Computed values

addition reaction CrO2Cl2 + SiH2Cl2 → CrO(SiH2ClO)Cl3 in the gas phase by ωB97M-V//ωB97X-D3(BJ) (remark: not checked against measurements; part of the path wasn't followed, so the barrier may be higher) → activation enthalpy at 298 K (from separated reactants, singlet path) 127.1 kJ/mol
the reaction Ni(CH2CHCH2)(Cp)* → Ni(CH2CHCH2)* + (Cp)* on Ni-terminated δ-Ni2Si(100) (axes b < a < c) precovered with 4.8 I per nm², 1.05 nm² cell by RPBE//rev-vdW-DF2 (remark: the layer rearranges into a higher form than its reference, and a lower one may exist; it binds differently on the clean surface) → energy of the transition state less that on the clean surface, both relative to the gas 3.89 eV
Ru segregant at the O-terminated Cu(111)/α-Al2O3(0001) coincidence interface, one solute atom per 0.72 nm², matched at 13:4 surface cells, rotated by 13.9°, Al2O3 strained by -4.2% and -4.2% by DFT (PBEsol) (remark: the same calculation in r2SCAN missed its lab check; an idealized interface, with no sites tried inside the Al2O3; may depend strongly on the coverage; the conductor would break within itself first; the fracture surfaces are metastable; the bare oxygen-rich face may have a lower form) → Rice-Wang change in the work of separation per solute atom (negative if embrittling) (solute on the Cu fracture surface) 0.88 eV
P63mc phase of ZnO incorporating 1.2×10²¹ Mn atoms per cm³ in place of 2.78% of its Zn atoms, periodic array of neutral dopants, at the undoped r2SCAN lattice, no spin-orbit coupling by r2SCAN meta-GGA (remark: not checked against measurements; one dopant per cell can't show mixed charge states) → number of free carriers per dopant in the host's bands 0.00
anatase (TiO2), Al–N defect pair (Al(Ti)–N(O)), charge +1, C1 but nearly Cs symmetry, atom: the defect's Al, with 4 O and 1 N as neighbours by r2SCAN meta-GGA → on-site force constant (stiffest axis, with all other atoms held) 32.4 eV/Å², on-site force constant (middle axis, with all other atoms held) 22.4 eV/Å², on-site force constant (softest axis, with all other atoms held) 15.4 eV/Å²
amorphous In-Ga-Zn oxide (In:Ga:Zn = 1:3:2), Ga atom (bonded to 4 O; 3.71 Å from the defect) at an O vacancy (charge 0; the missing O was bonded to 2 In and 2 Zn; nearest metals Zn at 1.4 Å, In at 1.8 Å, Zn at 2.3 Å, In at 3.1 Å and Zn at 3.2 Å) by HSE06 on r2SCAN geometries (remark: such values missed their lab check; a learned potential made the glass) → quadrupole coupling C_Q of ⁷¹Ga 6.0 MHz
monoclinic HfO2 (-111) surface after fluorination (18.3 × 10¹⁴ F atoms/cm²), C atom (bonded to 3 H and N; C-N 1.49 Å) of intact adsorbed Ta(NMe2)5, coverage 0.76 per nm² by HSE06 ΔSCF on r2SCAN+rVV10 geometries (remark: not checked against measurements; the surface is metastable, as it has a lower form; a bond of the surface opens) → core-level C 1s binding-energy shift (relative to C bonded to 3 H and N in gaseous Ta(NMe2)5) 1.52 eV
γ-InSe (R3m) with 6.25 at.% of the In sublattice occupied by Si (1.1×10^21 cm^-3), bulk layered crystal, periodic array of neutral dopants, site beside 3 Se and 1 In (in its layer's upper half, along z), at the undoped r2SCAN+rVV10 lattice, site symmetry 3m, no spin-orbit coupling by HSE06 on r2SCAN+rVV10 geometries (remark: this method missed its lab check; another form is close in energy, and other methods may prefer it) → optical effective mass along c (undoped host with as many electrons in rigid bands) 0.408 m_e, optical effective mass perpendicular to c (undoped host with as many electrons in rigid bands) 0.379 m_e
SiF3* dissociation to SiF2* + F* on the Ti5Si3(0001) surface exposing both Si and Ti by RPBE//rev-vdW-DF2 (remark: the program warned about an electronic state) → activation barrier from the adsorbed reactant 1.00 eV
Ge(111):H (1 H per top Ge), etch step (*Ge)GeH2Cl + HCl(g) → *GeH + GeH2Cl2(g) (HCl breaking the last Ge-Ge back bond), 1.25 nm² cell by r2SCAN+rVV10 → change in the cell's outward dipole (at the transition state, from the surface before the step) -0.22 e Å, Hirshfeld charge of the reacting Cl atom (at the transition state) -0.32 e, Hirshfeld charge of the reacting H atom (at the transition state) -0.05 e, change in the cell's outward dipole (after the step, with any gaseous product gone, from the surface before the step) 0.17 e Å
Ga2O3 in the amorphous state, O atom (bonded to 3 Ga at 1.89 to 1.92 Å) (the higher in coupling of 2 such), defect-free, quenched sample 8 by r2SCAN with semicore states (remark: such values missed their lab check; a learned potential made the glass) → quadrupole coupling C_Q of ¹⁷O 6.14 MHz
isolated Ta adatom at the B-type step (triangular microfacet) on Al(111) by r2SCAN+rVV10 (remark: this method missed its lab check on metal adatoms; the adatom is metastable, as it's lower once it enters or rearranges the surface; the adatom is partly embedded, or the surface buckles under it) → adsorption energy at the step's foot, from the free atom (negative if bound) -6.041 eV
Ru(cymene)(chd) adsorbed on Ru(10-15) precovered with 0.6 cymene per nm², 1.69 nm² cell, chd: 1,3-cyclohexadiene, cymene: p-cymene by rev-vdW-DF2 (remark: an adsorbate's ring lies on the surface, and has nearly left its metal; it may split as it lands; the search may have missed a lower arrangement of the layer) → net Bader charge on the adsorbate -0.86 e, work function change on adsorption -0.59 eV, highest harmonic wavenumber of the adsorbate 3060 cm-1
the gas-phase protolysis RuCl4 + HN(CH3)2 → Ru(N(CH3)2)Cl3 + HCl by ωB97M-V//ωB97X-D3(BJ) → Eckart tunneling factor at the highest transition state (100 °C) 1.1, Eckart tunneling factor at the highest transition state (200 °C) 1.1, Eckart tunneling factor at the highest transition state (300 °C) 1, Eckart tunneling factor at the highest transition state (400 °C) 1
melt-quenched amorphous InGaZnO4 (quench rate 3 K/ps), O atom (bonded to 2 Ga and 1 Zn; 2.50 Å from the defect) at an O vacancy holding one H (charge -1; as H on metal; the missing O was bonded to 3 Ga; nearest metals Ga at 1.7 Å, Ga at 2.0 Å, Ga at 2.2 Å, Ga at 3.0 Å and Zn at 3.3 Å) by r2SCAN meta-GGA (remark: not checked against measurements; a learned potential made the glass; metals trap two of the electrons, and in HSE06 such forms are almost never as stable as charge +1; without the cell's charged background, about 0.2 eV higher per unit of positive charge; with the core hole its sign may differ) → initial-state O 1s binding-energy shift (relative to its element's mean in the defect-free film) 0.10 eV, initial-state O 1s binding-energy shift (relative to the same atom without the defect) -0.14 eV
antipolar orthorhombic (Pbca) Hf0.5Zr0.5O2 co-doped with 9.38 cat.% Ga and 9.38 cat.% V, stress-free, one quasi-random Hf13Zr13Ga3V3O64 cell by r2SCAN+rVV10 → volume per cation site 32.40 Å³